First-principles data

HSE06 ΔSCF on r2SCAN+rVV10 geometries gives a surface O atom (bonded to 3 Hf, and to Zr of the adsorbate; 1.2 Å below the adsorbate-free surface's top heavy atom) beside the adsorbed product of the step O-Zr(NMe2)3* + H2O → O-Zr(NMe2)2(OH)* + HNMe2 (earlier: Zr(NMe2)4 binds at O-H and loses NMe2 as HNMe2) on hydroxylated m-HfO₂(1̄11) with terminal and bridging OH coverages of 2.3 and 2.3 nm⁻² (surface concentration Γ = 0.76 nm⁻²) (remark: its lab check passed, but had no case like this; the product may have lower forms) a BE(O 1s) relative to E_vac of the surface prior to adsorption (single-line experimental calibration) of 535.23 eV and an O 1s chemical shift referenced to the substrate's own O 1s line of 0.04 eV.

HSE06 ΔSCF on r2SCAN+rVV10 geometries gives a surface O atom (bonded to H and Si, and to Al of the adsorbate; 0.1 Å above the adsorbate-free surface's top heavy atom) beside intact adsorbed Al(NEt2)3 on (101) face of alpha-cristobalite SiO₂ carrying 4.9 hydroxyls per square nanometre as single silanols (surface concentration Γ = 0.61 nm⁻²) (remark: its lab check passed, but had no case like this; at best metastable, as a reacted form is lower) a BE(O 1s) relative to E_vac of the surface prior to adsorption (single-line experimental calibration) of 539.56 eV and an O 1s chemical shift referenced to the substrate's own O 1s line of 1.61 eV.